DFT results

Calculations on Al$_4$Np [No. 74] with r2SCAN yield a net magnetization of 0.00 μB/atom.
With r2SCAN, we obtain for the (221) surface of Nb2CuSi2 [P4/mbm] a surface energy of 1.80 J m⁻².